Computed values

When the reaction C8H17S* + H2 → OctSH + H* at a full inhibitor layer of 1-octanethiol (bound by OctSH → C8H17S* + ½ H2; 6.1 per nm²) on bare Cu(111) (1.48 nm² cell) is calculated with r2SCAN+rVV10, the H-S distance at the transition state (a bond that the reaction forms) is 1.62 Å, the H-H distance at the transition state (a bond that the reaction breaks) is 1.11 Å, the S-Cu distance at the transition state (a bond that the reaction breaks, shortest of 3) is 2.28 Å, the S-Cu distance at the transition state (a bond that the reaction breaks, longest of 3) is 2.94 Å, the lower bound on the transition state's imaginary frequency is 1095 cm-1 and the zero-point correction to the transition-state energy (relative to the separated reactants) is 0.02 eV.
We ran r2SCAN+rVV10 on the reaction C4H9S* + H2 → BuSH + H* at a full inhibitor layer of butanethiol (bound by BuSH + OH* → C4H9S* + H2O; 3.8 per nm²) on model Ru native oxide: disordered RuO2 overlayer on Ru(0001), 3.8 OH per nm² (simulation cell cross-section 1.57 nm²) (remark: a structure isn't fully relaxed; its electronic state is in doubt; one patch of a glass that a learned potential made) and found that its H-S distance at the transition state (a bond that the reaction forms) is 1.94 Å, its H-H distance at the transition state (a bond that the reaction breaks) is 1.02 Å, its S-Ru distance at the transition state (a bond that the reaction breaks, shorter of two) is 2.30 Å, its S-Ru distance at the transition state (a bond that the reaction breaks, longer of two) is 2.44 Å, its lower bound on the transition state's imaginary frequency is 1147 cm-1 and its zero-point correction to the transition-state energy (relative to the separated reactants) is 0.07 eV.